{"formula": "pristine W(110)", "case": "tetrakis(dimethylamido)hafnium adsorbed on a full inhibitor layer of CF3COOH (bound by CF3COOH → C2OF3* + O* + ½ H2; 3.4 per nm²), less one molecule per cell,, 1.48 nm² of surface per supercell", "xc": "transition-state theory on r²SCAN+rVV10", "remark": "not checked against measurements; the adsorbed precursor is ionized, so this holds only at about one per cell; with estimated vibrations", "Arrhenius activation energy of molecular desorption (250 °C) [eV]": 1.34, "log10 of the prefactor of molecular desorption in s⁻¹ (250 °C)": 19.1, "log10 of the rate constant of molecular desorption in s⁻¹ (150 °C)": 3.1, "log10 of the rate constant of molecular desorption in s⁻¹ (250 °C)": 6.2, "log10 of the rate constant of molecular desorption in s⁻¹ (350 °C)": 8.2}
{"formula": "non-crystalline SiO2 with 4.1 surface OH groups per square nanometer", "case": "(cyclopentadienyl)indium adsorbed on a full inhibitor layer of (dimethylamino)trimethylsilane (bound by SiMe3(NMe2) + H* → SiC3H9* + C2H7N; 2.8 per nm²), less one molecule per cell,, 1.45 nm² of surface per supercell", "xc": "transition-state theory on rev-vdW-DF2//r²SCAN+rVV10", "remark": "not checked against measurements; one patch of a glass that a learned potential made; the slab has a lower form; with estimated vibrations", "Arrhenius activation energy of molecular desorption (250 °C) [eV]": 0.43, "log10 of the rate constant of molecular desorption in s⁻¹ (150 °C)": 11.0, "log10 of the rate constant of molecular desorption in s⁻¹ (250 °C)": 12.0, "log10 of the rate constant of molecular desorption in s⁻¹ (350 °C)": 12.6}
{"formula": "non-crystalline HfO2 with 6.7 surface OH groups per square nanometer", "case": "(cyclopentadienyl)tris(dimethylamido)hafnium adsorbed on a full inhibitor layer of HCOOH (bound by HCOOH + OH* → CHO2* + H2O; 6.7 per nm²), 1.19 nm² of surface per supercell", "xc": "transition-state theory on rev-vdW-DF2//r²SCAN+rVV10", "remark": "not checked against measurements; one patch of a glass that a learned potential made; with estimated vibrations", "Arrhenius activation energy of molecular desorption (250 °C) [eV]": 0.78, "log10 of the rate constant of molecular desorption in s⁻¹ (150 °C)": 9.8, "log10 of the rate constant of molecular desorption in s⁻¹ (250 °C)": 11.6, "log10 of the rate constant of molecular desorption in s⁻¹ (350 °C)": 12.8}
{"formula": "pristine Ru(0001)", "case": "bis(ethylcyclopentadienyl)ruthenium adsorbed on a full inhibitor layer of iodoethane (bound by EtI → C2H4* + I* + ½ H2; 2.5 per nm²), less one molecule per cell,, 1.57 nm² of surface per supercell", "xc": "transition-state theory on optB88-vdW//r²SCAN+rVV10", "remark": "not checked against measurements; with estimated vibrations", "Arrhenius activation energy of molecular desorption (250 °C) [eV]": 1.36, "log10 of the rate constant of molecular desorption in s⁻¹ (150 °C)": 2.3, "log10 of the rate constant of molecular desorption in s⁻¹ (250 °C)": 5.4, "log10 of the rate constant of molecular desorption in s⁻¹ (350 °C)": 7.5}
{"formula": "amorphous Si3N4 with 4.3 NH2 and 4.3 NH per nm²", "case": "B2H6 adsorbed, 1.16 nm² cell", "xc": "transition-state theory on ωB97M-V//r²SCAN+rVV10", "remark": "not checked against measurements; one patch of a glass that a learned potential made; the slab has a lower form", "Arrhenius activation energy of molecular desorption (250 °C) [eV]": 0.32, "log10 of the rate constant of molecular desorption in s⁻¹ (150 °C)": 10.9, "log10 of the rate constant of molecular desorption in s⁻¹ (250 °C)": 11.7, "log10 of the rate constant of molecular desorption in s⁻¹ (350 °C)": 12.1, "log10 of the rate constant of molecular desorption in s⁻¹ (450 °C)": 12.5}
{"formula": "AlN(0001) fully covered by NH2 and NH3 in a 3:1 ratio, one per top Al site", "case": "bis(acetylacetonato)dioxomolybdenum adsorbed, 1.00 nm² of surface per supercell", "xc": "transition-state theory on r²SCAN+rVV10", "remark": "not checked against measurements; crowded by its periodic images; the polar slab has an unscreened field", "Arrhenius activation energy of molecular desorption (250 °C) [eV]": 0.93, "log10 of the prefactor of molecular desorption in s⁻¹ (250 °C)": 19.1, "log10 of the rate constant of molecular desorption in s⁻¹ (150 °C)": 8.0, "log10 of the rate constant of molecular desorption in s⁻¹ (250 °C)": 10.2, "log10 of the rate constant of molecular desorption in s⁻¹ (350 °C)": 11.6, "log10 of the rate constant of molecular desorption in s⁻¹ (450 °C)": 12.6}
{"formula": "non-crystalline Ta2O5 with 4.7 surface OH groups per square nanometer", "case": "(cyclopentadienyl)trimethoxohafnium adsorbed, 1.27 nm² of surface per supercell", "xc": "transition-state theory on ωB97M-V//r²SCAN+rVV10", "remark": "not checked against measurements; includes a rearrangement of the surface; one patch of a glass that a learned potential made; the slab has a lower form", "Arrhenius activation energy of molecular desorption (250 °C) [eV]": 2.35, "log10 of the rate constant of molecular desorption in s⁻¹ (150 °C)": -3.5, "log10 of the rate constant of molecular desorption in s⁻¹ (250 °C)": 1.9, "log10 of the rate constant of molecular desorption in s⁻¹ (350 °C)": 5.5, "log10 of the rate constant of molecular desorption in s⁻¹ (450 °C)": 8.1}
{"formula": "amorphous Al2O3 with 7.2 OH per nm²", "case": "MoO2Cl2 adsorbed on a full inhibitor layer of butylphosphonic acid (bound by BuPO3H2 + OH* → PC4H10O3* + H2O; 5.4 per nm²), less one molecule per cell,, 1.11 nm² cell", "xc": "transition-state theory on ωB97M-V//r²SCAN+rVV10", "remark": "not checked against measurements; one patch of a glass that a learned potential made; the reference layer relaxed to a lower form; the slab has a lower form; with estimated vibrations", "Arrhenius activation energy of molecular desorption (400 °C) [eV]": 1.28, "log10 of the rate constant of molecular desorption in s⁻¹ (250 °C)": 6.1, "log10 of the rate constant of molecular desorption in s⁻¹ (400 °C)": 8.8, "log10 of the rate constant of molecular desorption in s⁻¹ (550 °C)": 10.6}